Calculated properties

Calculations on Sn4S2TeSe5 (space group Pm, No. 6) with LAK (remark: doubtful: it includes the strain energy of another functional's geometry) yield a Sn2SSe3–Sn2STe3 mixing energy (P2/m endmembers as reference) of 9.324 meV atom⁻¹.
Calculations on Sn4S2Te5Se (space group Pm) with LAK (remark: doubtful: it includes the strain energy of another functional's geometry) yield a Sn2SSe3–Sn2STe3 mixing energy (P2/m endmembers as reference) of 21.84 meV atom⁻¹.